Computed values

| formula | space group | method | calculated minimum direct band gap [eV] |
|---|---|---|---|
| CaS3 | Aea2 | ωB97X | 6.834 |